Computed values

MoF$_{3}$(ads) → MoF$_{2}$(ads) + F(ads) on hexagonal MoSi$_{2}$(10-11) (Si termination) by optB88-vdW//rev-vdW-DF2 (remark: the same calculation in rev-vdW-DF2 missed its lab check; the surface itself rearranges; a bond is so stretched that an adsorbate may be little more than its pieces; the saddle has no imaginary mode on a rigid slab; the barrier may be too low, as DFT didn't follow the whole path; the barrier may be far too high, as the path may not begin at the reactant's lowest pose; the path may not begin at the reactant's pose) -> activation barrier from the adsorbed reactant 0.85 eV
elementary step Ru(CH$_{3}$C(CH)CHC(CH$_{2}$)CH$_{3}$)(ads) → Ru(ads) + CH$_{3}$C(CH)CHC(CH$_{2}$)CH$_{3}$(ads) on the Ru(10-15) surface by RPBE//rev-vdW-DF2 (remark: the barrier may be far too high, as the path may not begin at the reactant's lowest pose) -> activation barrier from the adsorbed reactant 1.47 eV
the reaction NH3* → NH2* + H* on Rh(111) precovered with 1.3 acac per nm², 1.57 nm² cell, acac: acetylacetonate by RPBE//rev-vdW-DF2 -> activation barrier from the adsorbed reactant 1.53 eV, reverse activation barrier from the separately adsorbed products 1.10 eV
reaction cyclo[C(CH2CH3)CH2CH2CHCH]* → EtCpH* + H* on Mo(110), EtCpH: 1-ethylcyclopentadiene by r2SCAN+rVV10//rev-vdW-DF2 (remark: the same calculation in rev-vdW-DF2 missed its lab check) -> activation barrier from the adsorbed reactant 0.22 eV
SiH$_{2}$OC(CH$_{3}$)(CHC(CH$_{3}$)(O))* → SiH$_{2}$* + acac* on Ir(211), acac: acetylacetonate by r2SCAN+rVV10//rev-vdW-DF2 (remark: the same calculation in rev-vdW-DF2 missed its lab check; a pose with a barely broken bond is lower; the saddle has no imaginary mode on a rigid slab; the barrier may be too low, as DFT didn't follow the whole path) -> activation barrier from the adsorbed reactant 0.66 eV
Co(CO)(NO)* dissociation into Co(NO)* and CO* on the Co/Si-terminated CoSi(100) surface by RPBE//rev-vdW-DF2 -> activation barrier from the adsorbed reactant 0.30 eV